interstitial B atom at the (101) twin interface of TiSi₂ (C54) (most stable interstitial site, one solute atom per 0.80 nm², with a the shortest axis and c the longest) was studied in DFT (r2SCAN) (remark: not checked against measurements), where its segregation energy, E_seg, with the solute at an interstitial site in bulk TiSi₂ as reference (negative for attraction) equals 0.22 eV.